Computed values

gaseous RuOF4 / ωB97M-V//ωB97X-D3(BJ) / ground-state spin multiplicity 1
gaseous VH3, name: vanadium trihydride / ωB97M-V//ωB97X-D3(BJ) / ground-state spin multiplicity 3
gaseous LaF2 / ωB97M-V//PBE0-D3(BJ) / ground-state spin multiplicity 2
gaseous ZrHCl2⁺, cation of: dichlorohydridozirconium / ωB97M-V//ωB97X-D3(BJ) / ground-state spin multiplicity 1
gaseous PtO3⁻, anion of: platinum trioxide / ωB97M-V//ωB97X-D3(BJ) / ground-state spin multiplicity 2
gaseous MoClBr4⁺, cation of: tetrabromochloromolybdenum / ωB97M-V//ωB97X-D3(BJ) (remark: a ground state's spin is unsure) / ground-state spin multiplicity 1
gaseous W(CO)4⁺, cation of: tetracarbonyltungsten / ωB97M-V//ωB97X-D3(BJ) / ground-state spin multiplicity 2
gaseous Mo(MeCp)(CO)(NO), name: carbonyl(methylcyclopentadienyl)(nitrosyl)molybdenum / ωB97M-V//ωB97X-D3(BJ) / ground-state spin multiplicity 1
gaseous AlHPh⁺, cation of: hydrido(phenyl)aluminium / ωB97M-V//ωB97X-D3(BJ) / ground-state spin multiplicity 1
gaseous TiOI⁺, cation of: iodooxotitanium / ωB97M-V//ωB97X-D3(BJ) / ground-state spin multiplicity 1
gaseous V(NH2)3⁺, cation of: triamidovanadium / ωB97M-V//ωB97X-D3(BJ) / ground-state spin multiplicity 2
gaseous IrI3, name: iridium triiodide / ωB97M-V//ωB97X-D3(BJ) (remark: a ground state's spin is unsure) / ground-state spin multiplicity 1